DFT-LDA predicts that a (010)-oriented film of Ba-Zn-In compound Ba5ZnIn2 (ca. 7 Å thick, in the ordered crystal's own setting) has a calculated band gap E_g of 0.00 eV.

GGA-PBEsol predicts that the (100) face of Ti-V-Mn compound TiV6Mn2 in C2/m (4.4-Å-thick slab) (remark: doubtful) has a calculated band gap E_g of 0.00 eV.

r2SCAN+SOC predicts that the (101) face of Ti-Al-Pb compound Ti5AlPb2 in I4/mcm (11.6-Å-thick slab) has a calculated band gap E_g of 0.00 eV.

HSE predicts that a (100)-oriented film of Au-Ag compound Au8Ag3 (thickness ≈ 13 Å, indexed as {510} in the underlying cubic cell) has a calculated band gap E_g of 0.00 eV.